Computed values

| crystal | symmetry | method | ΔEf [eV/atom] |
|---|---|---|---|
| KZn4P3 | R-3m, rhombohedral | HSEsol | -0.4 |
| Ag2Y2CdTe5 | R3m | DFT (PBE) | -0.8 |
| MnAu2 | Pnma | DFT (r2SCAN) | -0.2 |
| RbPrTe4 | P4/nbm, tetragonal | DFT (r2SCAN) | -1.2 |